W dopant on the interfacial Ti site of the TiSi(001)/Si(111) contact (1.95×10¹⁴ per cm²) was studied in r²SCAN (remark: the contact is strongly strained; an idealized interface; this method failed its lab check), where its energy change on moving from the main interface site to an interstitial site in the bulk of silicon equals 3.52 eV, its ΔE vs. main interface site (Ti site, TiSi atomic layer 1) equals 0.76 eV, its energy for Ti-site substitution in the second TiSi atomic layer with respect to the main interfacial site equals 0.00 eV, its energy to move the dopant from the main interface site to the Ti site in the third atomic layer of TiSi equals 0.12 eV and its relative energy (Ti site in bulk-like TiSi vs. main interface site) equals 0.23 eV.
interfacial boron impurity on silicon lattice sites, NiSi(010) on Si(001) (1.69×10¹⁴ per cm²) was studied in r²SCAN (remark: an idealized interface; this method failed its lab check), where its energy on the substitutional site in the interior of Si relative to the main interface site equals 1.14 eV, its energy at the substitutional site in the seventh Si atomic layer relative to the main interface site equals 1.06 eV, its ΔE (substituting for Si in Si atomic layer 3, relative to the main interface site) equals 0.76 eV, its ΔE vs. main interface site (Si site, atomic layer 1 of Si) equals 1.01 eV, its ΔE vs. main interface site (Si site, NiSi atomic layer 1) equals 0.00 eV and its energy for Si-site substitution in the second NiSi atomic layer with respect to the main interfacial site equals 0.57 eV.